Calculated properties

N vacancy with added 2 H near the interface of pseudomorphic Al0.25Ga0.75N on GaN(0001), 1.6 Å into the GaN from interface 1, the Ga face, (0001), of GaN against Al0.25Ga0.75N by r2SCAN (remark: one site in one model; not checked against measurements) => binding energy against dissociation into 2 free H atoms (positive = bound), with charge +1 conserved 4.41 eV, binding energy against dissociation into 2 free H atoms (positive = bound), with charge 0 conserved 4.08 eV, binding energy against dissociation into 2 free H atoms (positive = bound), with charge -1 conserved 4.09 eV, energy released on binding 2 free H atoms, E_F at mid-gap of GaN 4.41 eV, binding energy of 2 H atoms with respect to free atoms, positive for bound, Fermi level at the GaN conduction-band edge 4.41 eV
oxygen vacancy with 2 incorporated hydrogen atoms near the interface of amorphous La2O3 on amorphous SiO2, 1.8 Å into the amorphous La2O3 from interface 1 by r2SCAN (remark: one site in one model; the defect moves or rebonds away from this site; a lower structure may be missing; the passivant doesn't stay bonded at the defect; an unsure charge correction; its depth differs with its charge; not checked against measurements) => total binding energy with respect to 2 isolated H atoms (positive = stable), Fermi level at the a-La2O3 valence band edge 9.18 eV, energy released on binding 2 free H atoms, for E_F at mid-gap of amorphous La2O3 5.45 eV
near-interface N vacancy complexed with 2 H atoms for Si3N4 on the polar faces of Al0.25Ga0.75N, 1.4 Å into the Al0.25Ga0.75N from interface 1, the metal face, (0001), of Al0.25Ga0.75N against Si3N4 by HSE06 (remark: one site in one model; its depth differs with its charge; not checked against measurements) => binding energy against dissociation into 2 free H atoms (positive = bound), with charge +1 conserved 4.20 eV, binding energy against dissociation into 2 free H atoms (positive = bound), with charge 0 conserved 3.78 eV
an O vacancy with added 2 H near the interface of amorphous ZrO2 on amorphous Al2O3, 0.1 Å into the amorphous Al2O3 from interface 1 by HISS (remark: one site in one model; a nearby site is lower; a lower state of another sort isn't counted; not checked against measurements) => binding energy against dissociation into 2 free H atoms (positive = bound), with charge 0 conserved 6.40 eV